Calculated properties

Q: What does r2SCAN on HSE06 geometries give for the gold-fluorine pair ($\mathrm{Au_{Si}}$–$\mathrm{F_{i}}$) in silicon (Si) (charge -1, spin 1/2, about Cs symmetry, nucleus: Si with 4 Si at 2.34 to 2.36 Å, 7.75 Å from the atom with the most spin, mean of 2 alike) (remark: sensitive to the k-mesh)?
A: The atomic spin population (Voronoi partitioning) is 0.019 electrons.